Calculated properties

hexagonal HfWN2 (P-6m2, no. 187), (11-20) surface, 7.3 Å thick film
functional: PBE
mean density of states in a window of roughly ±0.2 eV centred on E_F: 0.546 states/eV per atom

delafossite PdCoO2 (R-3m, no. 166), (11-20) surface, 8.6 Å thick film
functional: PBE
mean density of states in a window of roughly ±0.2 eV centred on E_F: 0.535 states/eV per atom

orthorhombic WCrSi4 (Cmmm, no. 65)
functional: PBEsol
remark: doubtful
mean density of states in a window of roughly ±0.2 eV centred on E_F: 0.119 states/eV per atom

rhombohedral RuIrSi4 (R-3m, no. 166)
functional: PBEsol
mean density of states in a window of roughly ±0.2 eV centred on E_F: 0.402 states/eV per atom